Computed values

Task: estimate the r2SCAN+rVV10 result for a surface F atom (bonded to Si, and to Zr of the adsorbate; 0.5 Å below the adsorbate-free surface's top heavy atom) beside intact adsorbed ZrCl4 on amorphous SiO2 with 4.1 F per nm² (coverage 0.69 per nm²) (remark: one small patch, and a learned potential made the glass; the surface is metastable, as it has a lower form).
Answer: F-Si bond distance 1.58 Å and F–Zr bond length to the adsorbate 2.67 Å